Calculated properties

crystal & space group & case & theory & remark & formation energy per atom [eV per atom] & measured \\
\hline
In3GaS4Te2 & Cm & - & PBEsol & - & -0.41 & - \\
La2Y2PtCu3 & Cm & - & PBEsol & - & -0.43 & - \\
Na1 O3 Ru1 & R-3c & - & WC & not the ground state; doubtful: it includes the strain energy of another functional's geometry & -1.39 & - \\
Hg3 S5 Zn2 & R3m & - & LDA & doubtful: it includes the strain energy of another functional's geometry & -0.46 & - \\
Ca5Au4Cd & P4/mmm & - & HSE06 & doubtful: it includes the strain energy of another functional's geometry & -0.64 & - \\
BaSn & P63/mmc & - & optPBE-vdW & - & -0.53 & - \\
Ga2 La1 Lu1 Ni4 & P-6m2 & - & r2SCAN & - & -0.52 & - \\
Mo3 Nb4 V2 & P-3m1 & - & PET-OMat-S (machine-learned potential) & - & -0.04 & - \\
Bi1 Ge1 S1 & C2/m & - & vdW-DF-cx & doubtful: it includes the strain energy of another functional's geometry & -0.21 & - \\
CoCuBi3 & P63mc & - & r2SCAN & - & 0.30 & - \\
Cs3NaTe4 & Immm & - & HSE06 & - & -0.93 & - \\
As4 Be2 Ge1 Si1 & P1 & - & PET-OMAD-S (machine-learned potential) & - & -0.16 & - \\
C2 Ca1 & P-1 & P-1 starting geometry (form 2) & PET-MAD-S 1.6 (machine-learned potential) & doubtful & -0.21 & C2 Ca1 (C11, I4/mmm): formation enthalpy = -59.8 kJ/mol (298 K) \\
Ca8 Cl8 Se1 Te3 & C2/m & - & SevenNet-0 (machine-learned potential) & - & -1.99 & - \\
MgZn7Te8 & I-42m & - & TM & doubtful: it includes the strain energy of another functional's geometry & -0.40 & - \\
F6 Mo1 Pb1 & P312 & - & LDA & - & -2.62 & - \\
Ni1 Pd2 Ta1 & I4/mmm & - & SCAN+rVV10 & - & -0.42 & - \\
As3 Cd2 Cs1 Mg2 & Pmmm & - & PBEsol & - & -0.46 & - \\
Sc2In2C & R-3m & - & r2SCAN & - & -0.58 & - \\
Ba1 Fe1 O6 Sb1 Sr1 & F-43m & - & LDA & doubtful: it includes the strain energy of another functional's geometry & -2.41 & - \\
Cd1 Hg1 Mg1 S3 & P3m1 & - & PBEsol & - & -0.73 & - \\
Ge4 S3 Sn2 Te3 & P3m1 & - & r2SCAN & - & -0.13 & - \\
AlGaS2 & Cm & - & LDA & doubtful: it includes the strain energy of another functional's geometry & -0.85 & - \\
La1 P4 Sc1 Y2 & Imma & ordering with Imma symmetry, 62% of pairs unlike & PET-OMat-S (machine-learned potential) & - & -1.53 & - \\